Computed values

When WTlOI$_2$Br$_2$ in C2/m is calculated with r²SCAN+rVV10, the avg. NN distance (Br) is 2.518 Å and the avg. NN distance (I) is 2.720 Å.